TbCo2B2(103) surface (I4/mmm, tetragonal), terminated by Co over TbB2 by r2SCAN => surface energy 2.23 J/m2
Mn2FeGe3 (Cmmm), (010) surface, ending in half a plane of FeGe over Ge by r2SCAN => surface energy 1.43 J/m2
CsDyZnSe3 (Cmcm), (010) surface, ending in Cs over 2 Se by r²SCAN+rVV10 => surface energy 0.39 J/m2
Zr3InN(130) surface (Cmcm, orthorhombic), terminated by In over 3 Zr by r2SCAN => surface energy 1.67 J/m2